{"formula": "modderite (CoAs)", "case": "biaxially strained by -1.5% in the (001) plane", "xc": "PBE", "maximum first-shell bond length around arsenic [angstrom]": 2.514, "lattice strain perpendicular to the (001) planes [%]": 1.641}